Simulation summary

## LaLi2In [Fm-3m], at 2 GPa
DFT (PBEsol) results
remark: without LO-TO splitting
highest zone-center phonon: 332 cm⁻¹

## Mn2SnTiO6 [R3]
rigid-ion Morse (force field) results
remark: without LO-TO splitting
highest zone-center phonon: 757 cm⁻¹

## tetragonal InTe, ε_[110] = -0.75%, uniaxial
DFT (PBE) results
remark: without LO-TO splitting
highest zone-center phonon: 177 cm⁻¹

## TiMo [Cmmm], -2.4% strain along [010], no Poisson relaxation
SevenNet-l3i5 (machine-learned potential) results
remark: without LO-TO splitting
highest zone-center phonon: 234 cm⁻¹